First-principles data

* Fr$_2$KPdF$_6$ (francium potassium palladium fluoride) (space group I4/mmm): DFT-r2SCAN max. atomic-sphere spin moment m$_s$ 0.61 μ_B
* LaCu3Zn2 (space group Cmcm): DFT-r2SCAN electric field gradient V$_{zz}$ at La 6.92 ×10²¹ V/m², EFG asymmetry parameter η at the La site 0.22, La quadrupolar coupling constant C$_Q$ (absolute value) 34.5 MHz, highest nuclear quadrupole resonance frequency of lanthanum 7.35 MHz, electric field gradient V$_{zz}$ at Zn 1.82 ×10²¹ V/m², EFG asymmetry parameter η at the Zn site 0.92
* RbSbF$_6$ (rubidium hexafluoroantimonate) (space group R$\bar{3}$): r2SCAN shifted to the HSE06 gap direct absorption onset at α = 1 μm⁻¹ 8.07 eV, computed E$_{onset}$ − E$_g$ 0.31 eV, direct absorption onset at α = 10 μm⁻¹ 8.43 eV, coefficient of direct absorption for 589 nm light 0.00 per μm, ideal solar cell efficiency η (thickness L = 0.5 μm, direct absorption) 0.0 %
* intermetallic V$_{12}$WSn$_3$ (space group Pmmm): DFT-r2SCAN formation energy per atom -0.1 eV per atom
* Mg3Cu8Sn (space group R3m): DFT-r2SCAN number of electrons in occupied 3d states per Cu atom 9.8, mean energy of the filled copper 3d states measured from the Fermi level -3.10 eV, number of electrons in occupied 5s states per Sn atom 1.7, mean energy of the filled tin 5s states measured from the Fermi level -7.54 eV, number of electrons in occupied 5p states per Sn atom 3.6, mean energy of the filled tin 5p states measured from the Fermi level -3.54 eV
* Be(NO$_3$)$_2$·4H$_2$O (space group I$\bar{4}$2d): r2SCAN + SOC valence-band spin splitting Δ$_v$ 0.00 meV, conduction-band spin splitting 0.00 meV
* beta-glycine (C$_2$H$_5$O$_2$N): r2SCAN+rVV10 average electron effective mass 3.80 m_e
* ErCu3Fe4O12 (space group Im-3): r2SCAN+U (remark: 4f levels left out) hull distance 56 meV atom⁻¹, density 6.45 g cm⁻³, total magnetic moment without the 4f contribution 0.00 μB per formula unit